DFT results

AgPdV3 (I4mm); DFT (r2SCAN); ħω_p: 2.98 eV; Fermi velocity vF (rms): 2.48 ×10⁵ m/s; ρ0λ product: 14.8 ×10⁻¹⁶ Ω m²; lowest plasma frequency ωp: 2.10 eV; Drude plasma energy (maximum over directions): 3.33 eV; figure of merit ρλ along the optimal transport axis: 12.0 ×10⁻¹⁶ Ω m²
BiEuO6Ra2 (C2/m); r2SCAN shifted to the HSE06 gap; direct optical absorption onset E_onset at 1 μm⁻¹: 3.36 eV; computed energy difference ΔE (absorption onset minus band gap): 0.14 eV; direct optical absorption onset E_onset at 10 μm⁻¹: 4.91 eV; absorption coefficient at 589 nm from direct transitions: 0.00 per μm; ideal solar cell efficiency for a 0.5 μm thick absorber with direct absorption only: 2.1 %
EuMnO3Rb (Cmcm); r2SCAN+U shifted to the HSE06 gap; n (E ∥ a, λ = 589 nm): 0.23; RI at 589 nm (along b): 1.59; n (E ∥ c, λ = 589 nm): 0.13
Ag2Au9Ga4 (P-3m1); DFT (r2SCAN); reflectance at a wavelength of 450 nm: 64 %; reflectance at a wavelength of 550 nm: 73 %; reflectance at a wavelength of 633 nm: 81 %; reflectance at a wavelength of 650 nm: 82 %
MnO12P3TiZn (Cc); r2SCAN+U; second-order elastic constant C11: 189 GPa; second-order elastic constant C12: 89.4 GPa; second-order elastic constant C13: 107 GPa; second-order elastic constant C22: 241 GPa; second-order elastic constant C23: 111 GPa; second-order elastic constant C33: 210 GPa
La6NiAg2 (P21/c); DFT (r2SCAN); ħω_p: 1.62 eV; Fermi velocity vF (rms): 1.68 ×10⁵ m/s; ρ0λ product: 34.3 ×10⁻¹⁶ Ω m²; lowest plasma frequency ωp: 1.48 eV; Drude plasma energy (maximum over directions): 1.76 eV; figure of merit ρλ along the optimal transport axis: 30.3 ×10⁻¹⁶ Ω m²
CuPd2Sn (Pmmn); DFT (r2SCAN); electric field gradient Vzz at Pd: -2.15 ×10²¹ V/m²; Pd-site field-gradient asymmetry parameter: 0.65; Pd quadrupolar coupling constant CQ (absolute value): 34.3 MHz; highest Pd NQR frequency: 9.61 MHz; electric field gradient Vzz at Cu: 1.33 ×10²¹ V/m²; Cu-site field-gradient asymmetry parameter: 0.24
F4NpO2Rb2 (C2/m); r2SCAN+U; nearest-neighbour Np–O distance: 1.79 Å; nearest-neighbour Np–F distance: 2.19 Å; nearest-neighbour Rb–F distance: 2.88 Å
Al4InSr2Zn3 (P-4m2); DFT (r2SCAN); DOS(EF): 0.32 per eV per atom
FrHPo (Amm2); r2SCAN+rVV10; DOS at the Fermi level (SOC included): 0.56 per eV per atom
Cu2EuSn2 (C2/m); DFT (r2SCAN); Bader volume averaged over Eu sites: 21.1 Å3; Bader volume averaged over Cu sites: 16.5 Å3; Bader volume averaged over Sn sites: 26.8 Å3
Rb6BrF5 (C2/m); r2SCAN+rVV10; volume: 24.7 Å3/atom
Cs2S6SbU (R-3m); r2SCAN+rVV10; nearest-neighbour U–S distance: 2.49 Å; nearest-neighbour Sb–S distance: 2.51 Å; nearest-neighbour Cs–S distance: 3.70 Å
CuAu6Sn (C2/m); DFT (r2SCAN); volume-normalized absorption cross section of a small nanosphere in water (400–700 nm): 23 μm²/μm³; volume-normalized absorption cross section of a small nanosphere in water (700–1350 nm): 2.5 μm²/μm³
F6RuSr (R-3m); r2SCAN shifted to the HSE06 gap; computed energy difference ΔE (absorption onset minus band gap): 0.11 eV; direct optical absorption onset E_onset at 10 μm⁻¹: 5.84 eV; absorption coefficient at 589 nm from direct transitions: 0.00 per μm; ideal solar cell efficiency for a 0.5 μm thick absorber with direct absorption only: 3.1 %
Cl7KRb2Sn2 (C2/m); r2SCAN+rVV10; effective electron mass in the b direction: 0.31 m_e; electron effective mass in a direction tilted 20 degrees from the a axis: 2.0 m_e; electron effective mass in a direction tilted 20 degrees from the perpendicular to the ab plane: 3.3 m_e
AgINi2O6 (R3); r2SCAN+U shifted to the HSE06 gap; refractive index extrapolated to infinite wavelength: 2.15; optical permittivity ε_opt: 4.61; real part of the complex refractive index at 589 nm: 2.28; long-wavelength birefringence: 0.007; optical birefringence at 589 nm: 0.008; direct optical absorption onset E_onset at 1 μm⁻¹: 2.44 eV
AsPdY (P63/mmc); DFT (r2SCAN); resistivity × MFP, worst axis: 54.6 ×10⁻¹⁶ Ω m²
Ba3Pt4Zn4 (I-43m); DFT (r2SCAN); bare Drude plasma energy: 3.95 eV; position of the lowest plasmon resonance: 9.23 eV; solar absorptance at zero transmittance: 48 %; visible light transmittance of a 10 nm film: 25 %; interband ε2 averaged over 800–2500 nm: 20
AgC2O6Rb2 (C2/m); r2SCAN shifted to the HSE06 gap; refractive index extrapolated to infinite wavelength: 2.44; optical permittivity ε_opt: 5.95; long-wavelength birefringence: 1.908; optical birefringence at 589 nm: 0.497; direct optical absorption onset E_onset at 1 μm⁻¹: 1.83 eV; computed energy difference ΔE (absorption onset minus band gap): 0.01 eV
Ni2Ta3Zr (Fmm2); DFT (r2SCAN); 4d-projected electron count per Zr site in the occupied bands: 3.2; Zr 4d-band center vs. EF (occupied states): -2.17 eV; 5d-projected electron count per Ta site in the occupied bands: 4.0; Ta 5d-band center vs. EF (occupied states): -2.06 eV; 3d-projected electron count per Ni site in the occupied bands: 8.7; Ni 3d-band center vs. EF (occupied states): -2.74 eV
ZrCrSi2 (Immm); DFT (r2SCAN); 4d-projected local density of states at the Fermi level per eV per zirconium atom: 0.48; 3d-projected local density of states at the Fermi level per eV per chromium atom: 0.73; 3p-projected local density of states at the Fermi level per eV per silicon atom: 0.11
Cl6CuHgRb2 (I4/mmm); r2SCAN+U+rVV10; average net Bader charge per Rb atom: 0.89 e; average net Bader charge per Cu atom: 0.99 e; average net Bader charge per Hg atom: 0.92 e; average net Bader charge per Cl atom: -0.62 e
Zn5Zr (Cmmm); DFT (r2SCAN); ħω_p: 5.47 eV; Fermi velocity vF (rms): 7.19 ×10⁵ m/s; ρ0λ product: 12.4 ×10⁻¹⁶ Ω m²; lowest plasma frequency ωp: 5.13 eV; Drude plasma energy (maximum over directions): 6.00 eV; figure of merit ρλ along the optimal transport axis: 10.5 ×10⁻¹⁶ Ω m²